Ba$_{2}$Ru$_{2}$Ge$_{2}$N in C2/m
functional: DFT (r2SCAN)
small-sphere absorption in water over the 400–700 nm range: 16 μm²/μm³
small-sphere absorption in water over the 700–1350 nm range: 7.9 μm²/μm³

Ni$_{5}$PdP$_{2}$ in Immm
functional: DFT (r2SCAN)
small-sphere absorption in water over the 400–700 nm range: 16 μm²/μm³
small-sphere absorption in water over the 700–1350 nm range: 5.6 μm²/μm³

BaAgAu$_{2}$Zn$_{2}$ in P-3m1
functional: DFT (r2SCAN)
small-sphere absorption in water over the 400–700 nm range: 25 μm²/μm³
small-sphere absorption in water over the 700–1350 nm range: 3.9 μm²/μm³

SrRu$_{4}$Bi$_{12}$ in Im-3
functional: r2SCAN+rVV10
small-sphere absorption in water over the 400–700 nm range: 9.7 μm²/μm³
small-sphere absorption in water over the 700–1350 nm range: 2.6 μm²/μm³

Ti2RhIr in Fm-3m
functional: DFT (r2SCAN)
small-sphere absorption in water over the 400–700 nm range: 9.2 μm²/μm³
small-sphere absorption in water over the 700–1350 nm range: 8.3 μm²/μm³

ordered Hf$_{0.5}$Zr$_{0.5}$NbGe in I4mm
functional: DFT (r2SCAN)
small-sphere absorption in water over the 400–700 nm range: 13 μm²/μm³
small-sphere absorption in water over the 700–1350 nm range: 4.8 μm²/μm³

Sr$_{2}$Pt$_{4}$Zn$_{3}$Sn in P-4m2
functional: DFT (r2SCAN)
small-sphere absorption in water over the 400–700 nm range: 25 μm²/μm³
small-sphere absorption in water over the 700–1350 nm range: 4.4 μm²/μm³

Nb$_{4}$GaC$_{2}$As in P-6m2
functional: DFT (r2SCAN)
small-sphere absorption in water over the 400–700 nm range: 12 μm²/μm³
small-sphere absorption in water over the 700–1350 nm range: 5.6 μm²/μm³

Mg$_{2}$Pd$_{3}$Pt$_{3}$ in Pmmm
functional: DFT (r2SCAN)
small-sphere absorption in water over the 400–700 nm range: 16 μm²/μm³
small-sphere absorption in water over the 700–1350 nm range: 4.1 μm²/μm³

Fe$_{5}$Ni$_{2}$Ir in I4/mmm
functional: DFT (r2SCAN)
small-sphere absorption in water over the 400–700 nm range: 14 μm²/μm³
small-sphere absorption in water over the 700–1350 nm range: 5.1 μm²/μm³

SrCaAgIn in F-43m
functional: DFT (r2SCAN)
small-sphere absorption in water over the 400–700 nm range: 29 μm²/μm³
small-sphere absorption in water over the 700–1350 nm range: 12 μm²/μm³

HfTi3Cu2 in P4mm
functional: DFT (r2SCAN)
small-sphere absorption in water over the 400–700 nm range: 15 μm²/μm³
small-sphere absorption in water over the 700–1350 nm range: 4.2 μm²/μm³